Simulation summary

HSE run on WPdPt [Cmcm] finished: lowest Γ-point phonon frequency excluding acoustic modes (imaginary reported as negative) = 83.95 cm⁻¹
r2SCAN+D3(BJ) run on CaI2 [R-3m] finished: lowest Γ-point phonon frequency excluding acoustic modes (imaginary reported as negative) = 71.14 cm⁻¹
GGA-PBEsol run on Sr2TiPbO6 [Fm-3m] finished: lowest Γ-point phonon frequency excluding acoustic modes (imaginary reported as negative) = -175.6 cm⁻¹, ε_∞ (isotropic average) = 5.578, isotropically averaged refractive index n(λ → ∞) = 2.362, optical anisotropy Δn (n_e − n_o) = 0.000
HSE06+D3 run on BFCl2 [Cmcm], under 3 GPa pressure finished: lowest Γ-point phonon frequency excluding acoustic modes (imaginary reported as negative) = 50.20 cm⁻¹
MACE-MPA-0+D3(BJ) (machine-learned potential) run on Cd2Zn3S3Se2 [Imm2] finished: lowest Γ-point phonon frequency excluding acoustic modes (imaginary reported as negative) = 36.39 cm⁻¹
HSE run on ZnPb2HgS4 [P-42m], at the lattice parameters of ZnCd2HgS4 finished: lowest Γ-point phonon frequency excluding acoustic modes (imaginary reported as negative) = -81.04 cm⁻¹
PET-OMat-S (machine-learned potential) run on ErCoAg [Imma] finished: lowest Γ-point phonon frequency excluding acoustic modes (imaginary reported as negative) = 26.60 cm⁻¹
GGA-PBEsol run on MgZn3S2Te2 [R3m] finished: lowest Γ-point phonon frequency excluding acoustic modes (imaginary reported as negative) = 26.95 cm⁻¹, average lattice thermal conductivity at 300 K = 4.395 W/mK, κ_L perpendicular to c at 300 K = 5.186 W/mK, κ_l,avg (300 K, no isotope scattering) = 4.515 W/mK